1. ordered PtSe1.5Te0.5 in #10, Bi_Te, 1 of 4 replaced: r²SCAN+rVV10 DOS within ~0.4 eV of E_F 0.238 states/eV per atom
2. YFe2GeP in #107, As_P, 1 of 5 replaced: r²SCAN DOS within ~0.4 eV of E_F 0.610 states/eV per atom
3. PtCu3 in #69: rev-vdW-DF2 DOS within ~0.4 eV of E_F 0.393 states/eV per atom
4. Fe3Co3Ga2 in #47: HSE DOS within ~0.4 eV of E_F 0.263 states/eV per atom, spin polarization P close to the Fermi level -5.36 %, maximum local spin moment 3.235 Bohr magnetons
5. Cu5P2 in #72: vdW-DF3-opt1 DOS within ~0.4 eV of E_F 0.276 states/eV per atom
6. Zr3Al2O in #213, S_O, 1 of 4 replaced: r²SCAN+D3(BJ)-ATM DOS within ~0.4 eV of E_F 0.462 states/eV per atom
7. Fe2Pt2PdNi3 in P4mm: r²SCAN DOS within ~0.4 eV of E_F 0.668 states/eV per atom, spin polarization P close to the Fermi level -53.95 %, maximum local spin moment 3.456 Bohr magnetons
8. Ru2Al3 in #139, Au_Al (next to 6 Al and 8 Ru), 1 of 15 replaced: r²SCAN DOS within ~0.4 eV of E_F 0.265 states/eV per atom
9. La9ScSn2 in #123, neutral V_La (site 3 of 4), supercell size: 24 atoms: HSE DOS within ~0.4 eV of E_F 1.041 states/eV per atom
10. MgZr4Cu in #123: BLYP DOS within ~0.4 eV of E_F 0.881 states/eV per atom
11. ZrAg2 in I4/mmm, Ta substituting for Zr, 1 in 9: HSEsol DOS within ~0.4 eV of E_F 0.335 states/eV per atom
12. FePd2Mn3Ni9 in #44: r²SCAN DOS within ~0.4 eV of E_F 0.668 states/eV per atom, spin polarization P close to the Fermi level -52.25 %, maximum local spin moment 3.751 Bohr magnetons, formation energy referenced to the Imm2 phases of FeMnNi3 and PdMnNi3 -5.91 meV atom⁻¹
13. BaPd2Cu3 in #191, neutral Ba_i, supercell size: 36 atoms: SG4 DOS within ~0.4 eV of E_F 0.345 states/eV per atom
14. VPt2Se4Te2 in C2/m: optB88-vdW DOS within ~0.4 eV of E_F 0.526 states/eV per atom, spin polarization P close to the Fermi level 51.15 %, maximum local spin moment 1.791 Bohr magnetons
15. Sr2Pd4SnSb3 in #115, neutral Sr_i, supercell size: 30 atoms: GGA-PBEsol DOS within ~0.4 eV of E_F 0.446 states/eV per atom
16. NbW3S6Se2 in P-6m2, neutral S vacancy (site 1 of 3), 36-atom cell: r²SCAN+rVV10 DOS within ~0.4 eV of E_F 0.230 states/eV per atom
17. Heusler NbRu2Al: LDA DOS within ~0.4 eV of E_F 0.129 states/eV per atom
18. orthorhombic PtSi, Cu_Pt, 25% Cu-doped: HSE DOS within ~0.4 eV of E_F 0.227 states/eV per atom
19. BaNiGa2 in #63, Fe_Ni, 1 of 8 replaced: BEEF-vdW DOS within ~0.4 eV of E_F 0.629 states/eV per atom, spin polarization P close to the Fermi level -6.01 %, maximum local spin moment 2.144 Bohr magnetons
20. RhZnSb in #216, Bi_Sb, 1 of 8 replaced: rev-vdW-DF2 DOS within ~0.4 eV of E_F 0.556 states/eV per atom
21. MgSc4RuGa2 in #166, neutral Ga_Ru, supercell size: 32 atoms: r²SCAN+rVV10 DOS within ~0.4 eV of E_F 0.398 states/eV per atom
22. NbSnS3Se in #6: LDA DOS within ~0.4 eV of E_F 0.339 states/eV per atom
23. Ag9In2Bi in P4/mmm, neutral In interstitial, 24-atom cell: HSE DOS within ~0.4 eV of E_F 0.233 states/eV per atom
24. Mo2Sn2SeS7 in #6: rev-vdW-DF2 DOS within ~0.4 eV of E_F 0.433 states/eV per atom, formation energy referenced to the Pmmn phases of MoSnS4 and MoSnSe4 1.550 meV atom⁻¹
25. SnGe2 in #141: r²SCAN+rVV10 DOS within ~0.4 eV of E_F 0.059 states/eV per atom
26. SrIrGe2 in #15: HISS DOS within ~0.4 eV of E_F 0.356 states/eV per atom
27. NbV5Mo2 in #139, neutral v_Nb, supercell size: 32 atoms: rVV10 DOS within ~0.4 eV of E_F 1.321 states/eV per atom
28. Y4O in #221, N_O, 1 of 8 replaced: vdW-DF DOS within ~0.4 eV of E_F 1.194 states/eV per atom
29. trilayer nickelate La4Ni3O8, Ge_Ni (site 1 of 2), 1 of 6 replaced: HSE DOS within ~0.4 eV of E_F 0.067 states/eV per atom, spin polarization P close to the Fermi level 53.97 %, M_tot per cell 3.998 Bohr magnetons, maximum local spin moment 1.132 Bohr magnetons
30. ordered NbAs0.25P0.75 in #8, neutral V_Nb (site 1 of 8), supercell size: 32 atoms: HSE DOS within ~0.4 eV of E_F 0.326 states/eV per atom
31. LiTi3O6 in #146, neutral V_Li, supercell size: 40 atoms: HSE DOS within ~0.4 eV of E_F 0.063 states/eV per atom, spin polarization P close to the Fermi level 68.18 %, M_tot per cell 3 Bohr magnetons, maximum local spin moment 0.411 Bohr magnetons
32. ordered Ag2Te0.5Se2.5 in #87, Bi_Se (next to 5 Ag and 1 Te), 1 of 15 replaced: r²SCAN DOS within ~0.4 eV of E_F 0.414 states/eV per atom